First-principles data

Crystal & Symmetry & Case & Functional & Remark & Electron affinity [eV] \\
\hline
CdGeO3 (001) & C2/c, no. 15 & film 7.9 angstroms in thickness & PBEsol+D3(BJ) & - & 5.50 \\
Rb2CdSnTe4 (100) & I-42m, no. 121 & film 4.4 angstroms in thickness & r²SCAN & - & 3.56 \\
H3OBr & - & neutral H vacancy in a sheet, 35-atom cell & HISS & doubtful & 5.83 \\
InGaAlAs3 (11-20) & P3m1, no. 156 & film 10.3 angstroms in thickness & HSE06 & - & 4.00 \\
Cs2AuCuSe2 (010) & C2/m, no. 12 & film 8.1 angstroms in thickness & HSE06 & - & 2.27 \\
CsUAuTe3 (110) & Cmcm, no. 63 & film 4.2 angstroms in thickness & HSE06 & doubtful: this k-mesh is coarse for a metal & 3.04 \\
Ge2STe (010) & P2_1/m, no. 11 & film 10.0 angstroms in thickness & rSCAN & - & 4.10 \\
Pb7S2Se2Te3 (100) & P-1, no. 2 & film 8.9 angstroms in thickness & r²SCAN & - & 4.03 \\
Ba2AuP & - & (110) film, around 8 Å in thickness, indices relative to the ordered structure's axes, outermost P exchanged for As & HISS & - & 2.52 \\
SrTaF7 (010) & P2_1/m, no. 11 & film 3.6 angstroms in thickness & r²SCAN+rVV10+SOC & - & 2.68 \\
Ga4NP2As (11-20) & P3m1, no. 156 & film 5.6 angstroms in thickness & PBEsol & - & 4.45 \\
AlGaN2 & P3m1 & (11-20) surface, 7.9 Å film & HSE06@PBE & - & 3.14 \\
Pb2CdTe3 (001) & Immm, no. 71 & film 19.9 angstroms in thickness & r²SCAN+rVV10 & - & 4.21 \\
Y2SSe2 (010) & Immm, no. 71 & film 8.4 angstroms in thickness & HSE06 & - & 3.62 \\
YbOBr & P4/nmm, no. 129 & sheet, N = 3 layers & vdW-DF2 & 4f levels left out & 3.51 \\
Sn2SSe3 & Cm & sheet, 2 layers & LAK & doubtful & 4.94 \\